DFT results

## La7YAg8O16 (lanthanum yttrium silver oxide) in R-3m
B3LYP results
density: 5.74 g/cm³
energy relative to the most stable decomposition products: 8 meV per atom

## ilmenite-type LiAsO3 in R-3, start: r²SCAN
GW (G₀W₀@r²SCAN) results
calculated energy band gap: 6.88 eV